Simulation summary

the gas-phase dissociative electron attachment e⁻ + TaCpCl4 → TaCpCl3⁻ + Cl was studied in ωB97M-V//ωB97X-D3(BJ) (remark: not checked against measurements; a ground state's spin is unsure), where its thermochemical threshold E_th(0 K) equals 1.78 eV.
The reaction [C4H7O]* + HfI4 → I* + [C4H7O]HfI3* at a full inhibitor layer of butanal (bound by butanal → C4H7O* + ½ H2; 4.0 per nm²) on bare W(110) surface (supercell area of 1.48 nm²) was studied in optB88-vdW//r2SCAN+rVV10 (remark: not checked against measurements; the top may be a constrained point on the way into the layer), where its E_TS relative to the separated reactants equals -0.25 eV.
Within scalar-relativistic r2SCAN, a pair of neutral Pt and Hg atoms in vacuum (energetically lowest electronic state obtained) is found to have a gap from the lowest to the next electron configuration found with the atoms 2.4 Å apart of 0.14 eV.
The reaction [C5H14NSi]* + HfI4 → I* + [C5H14NSi]HfI3* at a full inhibitor layer of (dimethylamino)trimethylsilane (bound by SiMe3(NMe2) → SiC5H14N* + ½ H2; 1.9 per nm²) on bare Ru(0001) surface (cell footprint 1.57 nm², gas pressure set to 10 Pa) was studied in transition-state theory on r2SCAN+rVV10 (remark: not checked against measurements; an unconfirmed saddle; the product can fall back, so it assumes a further step that takes 1 s; with estimated vibrations), where its log10 of the net turnover frequency in s⁻¹ at 150 °C, neglecting competing reactions equals -4.7, its log10 of the net turnover frequency in s⁻¹ at 250 °C, neglecting competing reactions equals -6.5 and its log10 of the net turnover frequency in s⁻¹ at 350 °C, neglecting competing reactions equals -7.7.
Within B3LYP-D4/C-PCM, the aqueous Ga–As oxidation reaction between H₂O₂ and the Ga(OH)₂(H₂O)–AsH₂ molecular cluster model of GaAs (1 further explicit water, etchant at 1 mol/L, multistep oxidation) (remark: this method missed its lab check; B3LYP-D4 and ωB97M-V disagree, so the saddle may be misplaced; the metal has fewer neighbors than in many solids, so may react far more easily than its film; the metal may hold too few waters; ωB97M-V's barriers on metals are below measured ones) is found to have a rise in G at 25 °C evaluated between the same two points as the ωB97M-V barrier of 76.2 kJ mol⁻¹.
Within r2SCAN+rVV10, single Al atom on freestanding 1T-PtSe₂ monolayer with two Se vacancies at nearest sites on opposite faces (as adsorbed) is found to have a Bader effective charge of Al, positive for electron loss of 2.02 e, a Hirshfeld spin population of Al, N↑ − N↓ of 0.04 μB, a total magnetization of 1 μB and a minimum Al–Pt separation of 2.32 Å.
wurtzite Al₀.₆₇Sc₀.₃₃N carrying Be on the cation sublattice at 4.17% site occupancy and O on the anion sublattice at 4.17% site occupancy (stress-free, Al₃₀Sc₁₆Be₂N₄₆O₂ SQS supercell, one configuration, monodomain) was studied in DFT (LDA) (remark: not checked against measurements), where its elastic tensor component C11 equals 290 GPa, its elastic tensor component C12 equals 146 GPa, its elastic tensor component C13 equals 129 GPa, its elastic tensor component C33 equals 177 GPa and its elastic tensor component C44 equals 100 GPa.
Within HSE06-D3(BJ)//r2SCAN+rVV10, the reaction AlI* + F* + HI(g) → AlI2* + HF(g) at a top Al atom (originally bonded to 5 F) on AlF₃ in the amorphous phase (cell area 1.39 nm²) (remark: not checked against measurements; one site of one small amorphous model) is found to have a reaction energy for uptake of the ligand of 0.39 eV.
an isolated pair of neutral Rb and La atoms (lowest electronic state found, relative to the separate atoms) was studied in scalar-relativistic LDA (remark: not checked against measurements), where its potential energy of interaction with the atoms 0.8 Å apart equals 597.2 eV, its potential energy of interaction with the atoms 0.9 Å apart equals 383.6 eV, its potential energy of interaction with the atoms 1 Å apart equals 257.4 eV, its potential energy of interaction with the atoms 1.1 Å apart equals 176.9 eV, its potential energy of interaction with the atoms 1.2 Å apart equals 122.5 eV and its potential energy of interaction with the atoms 1.3 Å apart equals 85.66 eV.
The etch step F2(g) → F (on the site's neighbour H) + F (on the site's own Si), with the surface's Si-H parted, which frees HF (the first reaction of F2 near the Si-Si back bond of (*Si)(*SiH)2SiH) on H-covered Si(110) with one adatom bound to each topmost Si (in-plane cell area of 1.25 nm²) was studied in rev-vdW-DF2//r2SCAN+rVV10 (remark: not checked against measurements), where its energy of reaction (infinitely separated reactants to product) equals -6.51 eV.
one Rh adatom at the triangular-microfaceted B step of the Cu(111) surface was studied in transition-state theory on RPBE with r2SCAN+rVV10's prefactor (remark: the same calculation in r2SCAN+rVV10 missed its lab check on barriers; the adatom is metastable, as it's lower once it enters or rearranges the surface; only a scale, as the barrier is under 3 kT), where its adatom jump rate per path on the terrace at 25 °C equals 1.9e+11 s⁻¹, its adatom jump rate per path on the terrace at 100 °C equals 3.1e+11 s⁻¹, its adatom jump rate per path on the terrace at 250 °C equals 5.4e+11 s⁻¹ and its adatom jump rate per path on the terrace at 400 °C equals 7.3e+11 s⁻¹.
The reaction Ru(CO)3(tmm·H)* + H2 → RuH(CO)3(tmm·H)* + H* (with that H on an atom that held the fragment) on methylated amorphous SiO2 (a model of SiOCH), with 2.8 Si-CH3 and 1.4 OH per nm², carrying the product of O-H* + Ru(tmm)(CO)3 → O-Ru(CO)3(tmm·H)* (1.45 nm² cell) was studied in r2SCAN+rVV10 (remark: one patch of a glass that a learned potential made; the precursor's own reaction is doubtful; the reference surface relaxed to a lower form; the slab may have a lower form; the surface rearranged as it relaxed), where its H-O distance of the bond formed in the reaction, in the product geometry equals 1.02 Å and its Ru-H distance of the bond formed in the reaction, in the product geometry equals 1.64 Å.
Within r2SCAN ΔSCF on r2SCAN+rVV10 geometries, a surface Si atom (bonded to 3 N, and to Si of the adsorbate; 1.4 Å below the adsorbate-free surface's top heavy atom) beside reacted SiF2 (turned into F2H2NSi (with NH2 from the slab, on Si)) on Si₃N₄(0001) (β phase, NH₂: 6.0 nm⁻², NH: 6.0 nm⁻²) (adsorption density 0.67 nm⁻²) (remark: its lab check passed, but had no case like this; other products may be lower) is found to have a Si 2p3/2 core-electron binding energy (CEBE) from the adsorbate-free substrate's vacuum level on a scale anchored to one measured line of 104.41 eV, a Si 2p3/2 CLS relative to the substrate component of -0.26 eV, a ΔBE_initial(Si 2p3/2) vs. substrate peak of -0.21 eV and a relaxation contribution to the Si 2p3/2 chemical shift with respect to the substrate peak of -0.05 eV.
Within ωB97X-D3(BJ), the TS of the silylation InCl₃(g) + SiH₂Cl₂(g) → In(SiHCl₂)Cl₂(g) + HCl(g) (singlet PES) is found to have an In-Cl distance (breaking bond) of 2.53 Å, a MBO of the breaking In–Cl bond of 0.56, a H-Si distance (breaking bond) of 1.89 Å, a MBO of the breaking H–Si bond of 0.32, a length of the developing indium–silicon bond of 2.75 Å and a Mayer bond order of the developing indium–silicon bond of 0.51.
Within harmonic transition-state theory on rev-vdW-DF2, the reaction Me-amd* + O* → CH3NC(CH3)NCH2* + OH* on Rh(111) (Me-amd: N,N'-dimethylacetamidinate) (remark: this method missed its lab check on barriers) is found to have a base-10 logarithm of the per-site forward rate constant in s⁻¹ at 200 °C and unit coverages of 2.0, a base-10 logarithm of the per-site forward rate constant in s⁻¹ at 300 °C and unit coverages of 3.9, a base-10 logarithm of the per-site forward rate constant in s⁻¹ at 400 °C and unit coverages of 5.2 and a log10 of the reverse rate constant in s⁻¹ at 300 °C, per site at unit coverages of 2.6.
The reaction SiMe3(NMe2) → C5H14NSi* + H* (by C-H scission, on the surface's metal atoms; SiMe3(NMe2) = (dimethylamino)trimethylsilane) on bare tetragonal W2N(001), of the β-Mo2N type (1.46 nm² cell) was studied in RPBE//r2SCAN+rVV10 (remark: r2SCAN+rVV10 missed its lab check on barriers; a structure isn't fully relaxed; its electronic state is in doubt; the slab has a lower form), where its activation energy from the adsorbed state equals 0.73 eV and its E_TS relative to the separated reactants equals 1.18 eV.